Calculations on TiO2 in its rutile form ((100) film strained 25% of the way to the lattice of SnO2, space group Pnn2) with DFT (LDA) (remark: not checked against measurements) yield an energy cost of straining the stress-free cell of 24.4 meV per formula unit, an average in-plane stress σ_avg (> 0 for tension) of 6.1 GPa, a basal-parameter misfit strain imposed on the film plane (+ tensile, − compressive) of 0.95 % and an in-plane epitaxial strain applied through c (positive for tension) of 2.34 %.
With DFT-PBEsol, we obtain for the perovskite phase of LaAlO3 ((001) film at -1% biaxial strain, space group I4/mcm) (remark: not checked against measurements) an energy cost of straining the stress-free cell of 8.0 meV per formula unit and an average in-plane stress σ_avg (> 0 for tension) of -2.8 GPa.